{"formula": "Ba4ClF7", "sg": "No. 6", "xc": "mBEEF", "electron band mass [m0]": 0.56}
{"formula": "CdZn3Te2Se2", "sg": "Pmm2", "xc": "PBEsol", "electron band mass [m0]": 0.07}